Computed values

Calculations on an O atom (bonded to 3 Ga; 2.64 Å from the defect) at an O vacancy holding one H (charge +1; as H on metal; the missing O was bonded to 1 Ga and 2 Zn; nearest metals Ga at 1.7 Å, Zn at 1.9 Å, Zn at 3.3 Å, Zn at 3.3 Å and Ga at 3.3 Å) in a-GaZnO (Ga:Zn = 1:2) with r2SCAN (remark: such values missed their lab check; a learned potential made the glass) yield a ¹⁷O quadrupolar coupling constant C_Q of 5.95 MHz and a quadrupolar asymmetry of 0.23.
Calculations on the reaction Al(CH3)2Cl* + RuCl2(CO)3* → Al(CH3)2Cl2* + RuCl(CO)3* on Al/Ru-terminated RuAl(110) with optB88-vdW//rev-vdW-DF2 (remark: this method puts whole depositions too far uphill; a bond is so stretched that an adsorbate may be little more than its pieces) yield a reaction energy with each species adsorbed separately of -0.34 eV.
With r2SCAN, we obtain for Cr migration by the vacancy mechanism in Ti3SiC2 (P63/mmc) (on Si's site, paired with a vacancy of Si) a Bader charge on Cr in the most stable configuration of -0.14 e, a μ(Cr) in the lowest-energy state of 3.06 μB, a relaxation volume in the lowest-energy state of 5.0 Å³, a nearest chromium-titanium separation in the lowest-energy state of 2.75 angstrom and a nearest chromium-silicon separation in the lowest-energy state of 2.80 angstrom.
Calculations on the reaction Si-CH3 + HBr → Si-Br + CH4 of one molecule with one Si-CH3 bond in porous methylated silica glass (SiCOH) containing two CH3 groups per three Si (modeled by Si$_{27}$C$_{18}$O$_{45}$H$_{54}$) (single typical site: bond length 1.84 Å, Si under attack with 3 O and 1 C neighbors, departing C with 3 H and 1 Si neighbors and angles to the bond of 110°, 111° and 111°) with r2SCAN+rVV10 (remark: this method missed its lab check on reaction energies; the glass is a bond-switching model) yield a reaction free energy (25 °C, 1 bar of each gas, by-product in the gas phase) of -0.86 eV, a reaction free energy (400 °C, 1 bar of each gas, by-product in the gas phase) of -0.81 eV and a reaction free energy (900 °C, 1 bar of each gas, by-product in the gas phase) of -0.72 eV.